Formula; Space group; Method; G_VRH [GPa]; E_VRH [GPa]; ν (Hill average); Longitudinal acoustic velocity (polycrystalline average) [km s⁻¹]; Transverse sound velocity vt of the polycrystalline aggregate [km s⁻¹]; Debye temperature ΘD from the average sound velocity [K]
Mn2Co2PdNi3; Pmm2; PET-OMat-S (machine-learned potential); 71.67; 186.9; 0.304; 5.349; 2.839; 413.6
NbRuCo2; Pmm2; PET-OMat-S (machine-learned potential); 108.2; 278.8; 0.289; 6.066; 3.305; 465.9